Within HSE06, an O vacancy near the interface of HfO2/SiO2 on Si(001) (2.3 Å into the amorphous SiO2 from interface 3, the second interface of SiO2 with HfO2, at a site bonded to 2 Si) (remark: one site in one model; one charge is only metastable; not converged with the cell's size; this method missed its lab check) is found to have a transition level above valence band of Si (+1/0) of -1.05 eV, a transition level below conduction band of Si (+1/0) of 2.18 eV, a transition level above valence band of amorphous HfO2 (+1/0) of 2.16 eV, a transition level below conduction band of amorphous HfO2 (+1/0) of 3.39 eV, a transition level above valence band of amorphous SiO2 (+1/0) of 2.77 eV and a transition level below conduction band of amorphous SiO2 (+1/0) of 4.70 eV.
Cr on Mg's site in MgZn7Se8 (F-43m) (an ordered alloy) was studied in HSE06, where its distance from the Cr atom to its nearest neighbour, Se (charge +1) equals 2.43 Å, its displacement of the Cr atom from the lattice site (charge +1) equals 0.08 Å, its distance from the Cr atom to its nearest neighbour, Se (charge 0) equals 2.46 Å, its displacement of the Cr atom from the lattice site (charge 0) equals 0.01 Å, its distance from the Cr atom to its nearest neighbour, Se (charge -1) equals 2.52 Å and its displacement of the Cr atom from the lattice site (charge -1) equals 0.01 Å.